formula & symmetry & case & method & remark & result \\
\hline
YAG (YAG) & - & interstitial chlorine atom (Cl_i), with the pure elements as reservoirs & DFT-HSE06 & a lower state may be missing; the guest may have taken a host atom's site; not checked against measurements & most stable charge with Fermi level in mid gap 0.00 e; formation energy with Fermi level at valence band top (charge +1) 2.69 eV; formation energy with Fermi level at valence band top (charge 0) 5.36 eV \\
diamond-cubic Ge & Fd-3m & S on Ge's site next to S on Ge's site, at the measured lattice, charge +2, D3d symmetry, local vibrational mode: the highest of 2, shared by the defect's S and S, 2-fold degenerate & DFT-r2SCAN & - & harmonic wavenumber 306 cm-1; harmonic wavenumber (64-site cell, one k-point) 302 cm-1; harmonic wavenumber (³⁴S in place of ³²S at both of the defect's S) 301 cm-1 \\
uncovered (110) face of molybdenum & - & band of the antisymmetric C-H stretch of CH3 bonded to N (2 modes per cell) at the reacting site after the step SiMe3(NMe2) → SiMe3* + NMe2*, 1.1 nm² cell & rev-vdW-DF2 & not checked against measurements; the product may have lower forms & infrared intensity (per cell, field normal to the surface) 2.9 km/mol \\
free-standing (0001) film of 8 cation layers cut from hexagonal (P-3m1) La2O3 & - & indexed on a 3.9 × 3.9 × 6.1 Å cell, bare & one-shot HSE06 on r2SCAN+rVV10 orbitals and geometries & not checked against measurements & surface energy (mean of both faces) 0.72 J/m²; energy relative to the bulk hexagonal (P-3m1) phase 149.8 meV per cation \\